DFT results

crystal	space group	system	functional	remark	result
Cd4HgS3Se2	Cm	substitutional Cu impurity at the Cd site (next to 4 Se), on 1 of 12 sublattice sites	hybrid DFT (HSE06)	doubtful	net spin moment of the cell 0.000 μB; largest spin moment on one atom 0.000 μB
BiNbO6Sr2	R3	neutral native O interstitial, calculated in a cell of 30 atoms	DFT-PBEsol	-	calculated gap between filled and empty levels 0.386 eV
B2 InPd	-	substitutional Y impurity at the In site, on 1 of 16 sublattice sites	PET-OMat-S (machine-learned potential)	-	substitution energy -1.3 eV
Co3MnSe4	P-43m	neutral vacancy on the Mn sublattice, 32 atoms per supercell, pure elements as reference	DFT-PBEsol	-	formation energy 1.6 eV
Ga2MnPd3	P4/mmm	(110) face, 4.4-Å-thick slab	DFT (r2SCAN)	-	calculated band gap 0.0 eV
TiVAs	P4/nmm	(101) surface, 9.5 Å film	DFT (r2SCAN)	-	surface energy 2.5 J/m²
Ga2LaPd2Sc	P-3m1	(10-10) face, 15.4-Å-thick slab	vdW-DF	-	work function 4.0 eV
GeO4Ti	P21212	substitutional Sb impurity at the Ge site, on 1 of 8 sublattice sites	hybrid DFT (HSE06)	doubtful: the run may have ended in a false, metastable or unconverged electronic or spin state	calculated widest gap near the Fermi level 3.870 eV; calculated gap between filled and empty levels 0.000 eV
Hf2Zn2Ga	Cmmm	(110) surface, 8.0 Å film	DFT (LDA)	doubtful: it includes the strain energy of another functional's geometry	surface energy 2.3 J/m²
ordered Cd0.75Zn0.25S	P3m1	neutral vacancy on the S sublattice (site 2 of 8), 48 atoms per supercell, pure elements as reference	r2SCAN+D3(BJ)-ATM	-	formation energy 2.9 eV
CrFeP4RhRu	Pm	-	DFT-PBEsol	-	bulk modulus 218 GPa
B2PAs	Cm	under +1.2% of biaxial strain in the (10-10) plane ({211} on the underlying cubic axes)	DFT (r2SCAN)	-	calculated widest gap near the Fermi level 1.087 eV; calculated gap between filled and empty levels 1.087 eV
AgInSnTe4	I-4	-	DFT (r2SCAN)	-	calculated widest gap near the Fermi level 0.965 eV; calculated gap between filled and empty levels 0.965 eV
RhIr2Te6	C2/m	-	WC	-	density of states within about 0.2 eV of the Fermi level 0.263 states/eV per atom
ordered Zr0.6Ti0.4N	Immm	(010) face, 6.7-Å-thick slab	SOGGA	doubtful: it includes the strain energy of another functional's geometry	surface energy 1.6 J/m²
CN2Zr6	P-31m	(10-10) face, 19.6-Å-thick slab	MACE-MPA-0 (machine-learned potential)	-	surface energy 1.9 J/m²
Ge7SiSn6	R3m	substitutional Pb impurity at the Sn site (site 3 of 6), Pb doping level: 5.56%	hybrid DFT (HSE06)	-	calculated widest gap near the Fermi level 0.248 eV; calculated gap between filled and empty levels 0.248 eV
Se4SnZr	P21/m	-	rVV10	-	volume 27 Å³ per atom
CoFe5MnNi5	Cm	-	DFT (r2SCAN)	-	volume 11 Å³ per atom
CoAgAl2	Fm-3m	-	DFT-PBEsol	-	density of states within about 0.4 eV of the Fermi level 0.571 states/eV per atom
nickel disilicide	Fm-3m	substitutional Co impurity at the Si site, on 1 of 32 sublattice sites	DFT-PBEsol	-	density of states within about 0.4 eV of the Fermi level 0.291 states/eV per atom
Ba2CuZn	P63/mmc	(10-10) face, 11.5-Å-thick slab	hybrid DFT (HSE06)	-	work function 2.5 eV
Fr2Se3	Cc	neutral vacancy on the Fr sublattice (7-fold site), supercell size: 30 atoms, chemical potential limit: Se-rich	hybrid DFT (HSE06)	doubtful: it includes the strain energy of another functional's geometry	formation energy 0.6 eV
GaRh6V	P4/mmm	substitutional Ni impurity at the Rh site (next to 8 Rh and 4 V), on 1 of 24 sublattice sites	AM05	-	density of states within about 0.4 eV of the Fermi level 0.932 states/eV per atom
As4CdSi2Zn	C2	-	DFT-PBEsol	-	hole mass (harmonic mean over directions) 0.152 m_e; energy of mixing from ZnSiAs2 and CdSiAs2 in the I-42d structure 9.168 meV/atom
double perovskite CuO6OsSr2	-	(100) face, 8.0-Å-thick slab	DFT-PBEsol	doubtful: the cell isn't fully relaxed	density of states within about 0.2 eV of the Fermi level 0.338 states/eV per atom; spin polarisation near the Fermi level -28.87 %; largest spin moment on one atom 0.602 μB
TaSn	P213	(001) surface, 5.4 Å film	HSE03	doubtful: it includes the strain energy of another functional's geometry	surface energy 1.4 J/m²
AgGe2Ir	Pmn21	(100) face, 3.7-Å-thick slab	DFT-PBEsol	-	work function 4.8 eV
ordered AlP0.6Sb0.4	Imm2	(100) face, 6.1-Å-thick slab	DFT-PBEsol	doubtful: the gap is so narrow that the bands may be crossed or inverted	calculated band gap 0.0 eV
ErPd2Sn	-	thin film exposing the (110) face, ca. 9 Å thick, outermost erbium exchanged for lithium	DFT (r2SCAN)	doubtful	magnetic moment 0.4 μB per atom
Ba2S6SnSr3	C2	-	PET-MAD-S 1.6 (machine-learned potential)	-	shear modulus (Hill average) 27.48 GPa; Young's modulus (Hill average) 68.57 GPa; highest zone-centre vibration of the computed cell 248.3 cm⁻¹; energy of mixing from Ba5SnS6 and Sr5SnS6 in the C2/m structure 9.676 meV/atom; Poisson's ratio (Hill average) 0.248; longitudinal speed of sound in a polycrystal 4.504 km/s
CHf3N6Ti4	R3m	-	r2SCAN+D3(BJ)	-	density of states within about 0.4 eV of the Fermi level 0.343 states/eV per atom